## tetragonal ordered Ba$_{0.5}$Sr$_{0.5}$MgBi$_2$ in I4mm, (100) surface plane, 9.3 Å thick film
GGA-PBEsol results
surface formation energy: 0.61 J m-2